Task: estimate the DFT-PBEsol result for the (010) surface of Hf3O8 (space group Cmmm) (5.6 Å film).
Answer: work function 6.64 eV

Q: What does DFT (r2SCAN) give for the (001) facet of TaAl<sub>12</sub> (space group Im-3) (t<sub>film</sub> = 7.7 Å) (remark: doubtful: it includes the strain energy of another functional's geometry)?
A: The surface energy is 1.10 J/m².